First-principles data

HSE06 ΔSCF on r2SCAN geometries predicts that a Cd atom occupying a Zr lattice site (Cd<sub>Zr</sub>) in m-ZrO<sub>2</sub> (charge -2, atom: Zr with 7 O at 1.96 to 2.31 Å, 3.9 Å from the defect) (remark: such values missed their lab check, which had only other elements) has a binding-energy shift of the Zr 3d photoemission peak from its position in the defect-free material of -0.56 eV. PBEsol ΔSCF on HSE06 geometries predicts that a Zr atom (bonded to 6 O at 2.01 to 2.29 Å; 2.2 Å from the defect's centre; 3.7 Å into the orthorhombic Hf0.5Zr0.5O2 from the interface) at an O vacancy (charge +1; spin moment 1 μB; 3.0 Å into the orthorhombic Hf0.5Zr0.5O2 from the interface) in a stack of o-Hf<sub>0.5</sub>Zr<sub>0.5</sub>O<sub>2</sub>(100) on a-SiO<sub>2</sub> (remark: atoms' shifts narrowly missed their lab check; one small model of the interface; the alloy is an ordered stand-in; the mean of any spin-split line; includes a move of the unpaired electrons, which photoemission may not show) has a XPS binding-energy shift of Zr 3d from the same atom's defect-free value of -0.54 eV. r2SCAN ΔSCF predicts that C on O's site next to Si on Hf's site in HfZrO4 (space group Pc) (polar orthorhombic phase, Hf and Zr in alternate (001) planes, charge -2, on the O site with 2 Hf at 2.13 to 2.25 Å and 2 Zr at 2.13 to 2.26 Å, atom: Zr with 6 O at 2.11 to 2.40 Å and 1 C at 2.17 Å, 2.2 Å from the defect) (remark: such values missed their lab check, which had only other elements) has a binding-energy shift of the Zr 3d photoemission peak from its position in the defect-free material of -1.35 eV, a Zr 3d BE shift due to initial-state effects, relative to the perfect lattice of -0.97 eV and a final-state contribution to the Zr 3d core-level shift relative to the perfect crystal of -0.38 eV. PBEsol ΔSCF on HSE06 geometries predicts that a Zr atom (bonded to 6 O at 1.98 to 2.39 Å; 3.7 Å into the amorphous Hf0.5Zr0.5O2 from the SiO2/Hf0.5Zr0.5O2 interface nearest the channel's lower face) in a stack of film of Hf<sub>0.5</sub>Zr<sub>0.5</sub>O<sub>2</sub> on SiO<sub>2</sub>-covered Si(001) (remark: atoms' shifts narrowly missed their lab check; one small model of the interface; a final state kept from drawing electrons into an empty level) has a Zr 3d XPS peak shift towards higher binding energy from the average position inside the amorphous Hf<sub>0.5</sub>Zr<sub>0.5</sub>O<sub>2</sub> of -0.23 eV, an initial-state contribution to the Zr 3d core-level shift relative to the mean line inside the amorphous Hf<sub>0.5</sub>Zr<sub>0.5</sub>O<sub>2</sub> of -0.25 eV and a ΔBE(Zr 3d) from final-state screening (vs. a-Hf<sub>0.5</sub>Zr<sub>0.5</sub>O<sub>2</sub> interior average) of 0.02 eV. r2SCAN ΔSCF on HSE06 geometries gives a Zr atom (bonded to 8 O at 2.06 to 2.57 Å; 2.3 Å into the amorphous ZrO2 from the interface) in a stack of amorphous ZrO<sub>2</sub> film on amorphous Al<sub>2</sub>O<sub>3</sub> (remark: atoms' shifts narrowly missed their lab check; one small model of the interface) a Zr 3d XPS peak shift towards higher binding energy from the average position inside the amorphous ZrO<sub>2</sub> of 0.38 eV. HSE06 ΔSCF predicts that a Zr atom (bonded to 7 O at 1.95 to 2.68 Å; 0.6 Å into the monoclinic ZrO2 from the interface) in a stack of monoclinic ZrO2(001) on amorphous SiO2 (remark: atoms' shifts narrowly missed their lab check; one small model of the interface) has a Zr 3d core-level shift relative to the mean binding energy inside the monoclinic ZrO<sub>2</sub> of 0.18 eV. PBEsol ΔSCF on HSE06 geometries predicts that a Zr atom (bonded to 7 O at 2.03 to 2.42 Å; 5.1 Å into the amorphous ZrO2 from the SiO2/ZrO2 interface nearest the channel's lower face) in a stack of film of ZrO<sub>2</sub> on SiO<sub>2</sub>-covered Si(001) (remark: atoms' shifts narrowly missed their lab check; one small model of the interface; a final state kept from drawing electrons into an empty level) has a Zr 3d XPS peak shift towards higher binding energy from the average position inside the amorphous ZrO<sub>2</sub> of 0.02 eV, an initial-state contribution to the Zr 3d core-level shift relative to the mean line inside the amorphous ZrO<sub>2</sub> of 0.08 eV and a ΔBE(Zr 3d) from final-state screening (vs. a-ZrO<sub>2</sub> interior average) of -0.06 eV. r2SCAN ΔSCF gives a Zr atom (bonded to 7 O at 2.08 to 2.25 Å and 1 H at 2.38 Å; bonded to the added H; 2.7 Å into the orthorhombic Hf0.5Zr0.5O2 from the electrode's outer plane that the polarization points towards) at interstitial H (0.4 Å outside the electrode's outer plane that the polarization points towards) in a stack of orthorhombic Hf0.5Zr0.5O2 between W(001) electrodes with 6.0 more O per nm² (remark: atoms' shifts narrowly missed their lab check; one small model of the interface; the stack has a lower, rebuilt form; without the defect, a final state screened by an electron from the metal, up to 1 eV under the poorly screened one; a final state screened by an electron from the metal, up to 1 eV under the poorly screened one) a XPS binding-energy shift of Zr 3d from the same atom's defect-free value of 0.27 eV.